Simulation summary

compound, space group, theory, remark, bulk modulus B_0 [GPa]
ordered Ba0.5Sr0.5SnN2, "I-4, no. 82", r²SCAN, -, 90
BrRhTe, "C2/m, no. 12", PET-OMAD-S+D3(BJ) (machine-learned potential), doubtful: it relaxed to a cell whose proportions differ from the given one's by over 8%, 56
CdAt2, P-3m1, rev-vdW-DF2, -, 17
Au3Ba2O6Sr, "C2/m, no. 12", MACE-MPA-0 (machine-learned potential), -, 44
Hf3Ru2Ni, P4/mmm, PBEsol, -, 193
C2Nb3, "P4/mbm, no. 127", PET-MAD-S 1.6 (machine-learned potential), -, 229
Al2MgSe2Te2, "C2, no. 5", PET-OMat-S+D3(BJ) (machine-learned potential), -, 34
IrPdRh, "P-3m1, no. 164", PBEsol, -, 285
AlGeTe3, "P-31m, no. 162", rVV10, -, 29
ZrTiAg, P4/nmm, PBEsol, -, 119
ordered CdSn0.5Ge0.5P1.5As0.5, "P1, no. 1", r²SCAN, -, 66
CuInSTe, "Cc, no. 9", PBEsol, -, 62
SrEuMg2Bi4, Cmcm, PBEsol, -, 36
cadmium metatantalate, "C2/m, no. 12", PBEsol, -, 116
Co2Fe3Ga, "C2/m, no. 12", MACE-MPA-0 (machine-learned potential), -, 183
Pd6Te5S, R32, PET-OMAD-S (machine-learned potential), -, 115